Simulation summary

MgZnSn₃O₈ (magnesium zinc tin oxide) [#8] by HSE06 -> calculated largest eigenvalue gap in the neighborhood of the Fermi level 3.755 eV, calculated highest occupied to lowest unoccupied eigenvalue gap 3.755 eV